{"formula": "solid Al3(NMe2)3H6", "case": "molecular solid, space group: P21/c, formula units per primitive cell: 4", "xc": "rev-vdW-DF2", "mean Al-N bond length [Å]": 1.957, "shortest intermolecular H-H contact [Å]": 2.21, "shortest intermolecular C-H contact [Å]": 3.00, "shortest intermolecular C-C contact [Å]": 3.73, "shortest intermolecular Al-Al contact [Å]": 4.34}
{"formula": "solid Al(C12H22N3)(Me)2 (C12H22N3 has SMILES CN(C)Cc1ccc(CNC(C)(C)C)[n-]1)", "case": "molecular solid, space group: P21/c, formula units per primitive cell: 4", "xc": "rev-vdW-DF2", "mean Al-N bond length [Å]": 2.042, "mean Al-C bond length [Å]": 1.989, "shortest intermolecular C-H contact [Å]": 2.29, "shortest intermolecular H-H contact [Å]": 2.08, "shortest intermolecular C-C contact [Å]": 3.38, "shortest intermolecular Al-C contact [Å]": 4.34}